Simulation summary

| Compound | Case | Functional | Remark | Mean defect scattering rate of 2 THz phonons [ns⁻¹] | Mean defect scattering rate of 3 THz phonons [ns⁻¹] | Mean defect scattering rate of 4 THz phonons [ns⁻¹] | Mean defect scattering rate of 6 THz phonons [ns⁻¹] | Mean defect scattering rate of 8 THz phonons [ns⁻¹] | Mean defect scattering rate of 12 THz phonons [ns⁻¹] |
|---|---|---|---|---|---|---|---|---|---|
| 4H-SiC | substitutional Sc on the Si site (ScSi), 4H polytype, quasicubic silicon site, -1 charge state, defect density 1 × 10²⁰ cm⁻³, without phonon-electron scattering | HSE06 (partly with r²SCAN force constants) + T-matrix and Boltzmann transport | the same calculation in r2SCAN missed its lab check on dopants that give free carriers; the defect's scattering is probably a little low; from a small supercell, whose images affect the defect strongly | 0.31 | 2.1 | 13 | 300 | 100 | 62 |